{"formula": "Ag2TiS3", "sg": "Cmc21", "xc": "PET-OMat-S (machine-learned potential)", "min. optical phonon freq. at Γ (imag. as negative) [1/cm]": 27.24}
{"formula": "SrRhO6I", "sg": "P312", "xc": "PBEsol+DMFT", "theoretical Eg [eV]": 2.8}
{"formula": "CrWN2", "sg": "Cm", "xc": "r²SCAN", "theoretical Eg [eV]": 0.0}
{"formula": "Cd2SnGeAs4", "sg": "Aem2", "xc": "PET-OMat-S (machine-learned potential)", "average volume per atom [Å³/atom]": 28}
{"formula": "PtSe2", "sg": "Pa-3", "xc": "HSE06", "remark": "doubtful: it includes the strain energy of another functional's geometry", "relative energy vs. the P21/c polymorph [meV atom⁻¹]": 239.1}
{"formula": "RbAuSe", "sg": "Cmcm", "case": "+2% biaxial strain in the (001) plane", "xc": "HSE06", "theoretical minimum direct band gap [eV]": 2.961}
{"formula": "C5H5BrClN", "sg": "Pca21", "case": "at 0.5 GPa", "xc": "HSE06+D3(BJ)", "theoretical minimum direct band gap [eV]": 4.052}
{"formula": "ScInS2", "sg": "P63/mmc", "case": "+1% biaxial strain in the (10-10) plane, other dimensions held", "xc": "PBEsol", "theoretical minimum direct band gap [eV]": 1.257}